Simulation summary

* WMoO6 (P4/nmm), P4/nmm order with 33% unlike pairs: PBEsol energy relative to the P4/nmm order with 100% unlike pairs -1.418 meV/atom